Calculated properties

| Compound | Space group | Case | Functional | Result |
|---|---|---|---|---|
| Ca3SbN | Pm-3m | - | r²SCAN | energy separation ΔE to the next valence band 0.00 eV |
| IrSbS$_4$ | C2/m | 121Sb Mössbauer spectroscopy | r2SCAN+rVV10 | δ$_{IS}$ (Sb, rel. to InSb) 0.08 mm/s; quadrupole coupling eQV_zz at the Sb site 4.80 mm/s; principal EFG component V$_{zz}$ at the Sb site -10.9 ×10²¹ V/m²; η$_Q$(Sb) 0.54 |
| Mg$_5$Cu$_2$Ga$_5$ | C2/m | - | r²SCAN | Cu 3d orbital occupancy per atom 9.7; occupied Cu 3d band center relative to the Fermi level -3.69 eV; Ga 4s orbital occupancy per atom 1.5; occupied Ga 4s band center relative to the Fermi level -6.48 eV; Ga 4p orbital occupancy per atom 3.0; occupied Ga 4p band center relative to the Fermi level -3.09 eV |
| Ca$_7$VN$_6$ | Pbcn | - | r²SCAN | principal EFG component V$_{zz}$ at the V site 1.26 ×10²¹ V/m²; η$_Q$(V) 0.95; magnitude of e²qQ/h at the V site 1.58 MHz; position of the highest-frequency peak in the vanadium NQR spectrum 0.306 MHz |
| K4CaPu3O8 | R-3m | - | r²SCAN | magnetic moment per atom 0.9 μB per atom |
| FeGe$_4$P$_4$ | P1 | - | r²SCAN | d$_{NN}$(Fe–P) 2.26 Å; d$_{NN}$(Ge–P) 2.30 Å |
| MgSi | P-1 | - | r²SCAN | Si 3p partial density of states at the Fermi level per eV per Si atom 0.24 |
| Mg$_3$PdGa$_2$Al$_3$ | P$\bar{6}$2m | - | r²SCAN | K$_0$ 76 GPa |
| CaMgSnF6 | P312 | - | HSE | theoretical band gap E$_g$ 5.3 eV |
| Rb2NaNbSe4 | Fddd | - | r2SCAN+rVV10 | mean atoms-in-molecules (AIM) basin volume for Rb 31.0 Å³; mean atoms-in-molecules (AIM) basin volume for Na 10.3 Å³; mean atoms-in-molecules (AIM) basin volume for Nb 15.9 Å³; mean atoms-in-molecules (AIM) basin volume for Se 46.4 Å³ |
| Ba$_2$VF$_8$ | C2/m | - | r2SCAN+U | d$_{NN}$(V–F) 1.83 Å; d$_{NN}$(Ba–F) 2.64 Å |
| Mn$_3$Sb(PO$_4$)$_6$ | R3 | - | r2SCAN+U | volume 12 Å³/atom |
| Ca$_2$Au$_5$Si$_2$ | P4/mmm | - | r²SCAN | optical reflectivity R at 450 nm 59 %; optical reflectivity R at 550 nm 60 %; optical reflectivity R at 633 nm 60 %; optical reflectivity R at 650 nm 60 % |
| Zr$_6$CoZn | I4/mmm | - | r²SCAN | d$_{NN}$(Zr–Co) 2.85 Å; d$_{NN}$(Zr–Zn) 2.85 Å; shortest Zr–Zr distance 3.18 Å |
| Er2ZnS4 | Pnma | - | r²SCAN | formation energy -2.0 eV/atom |
| TaFeB | P$\bar{6}$2m | - | r²SCAN | μ_0M_s 0.12 T; electron spin polarisation at ε$_F$ 28 % |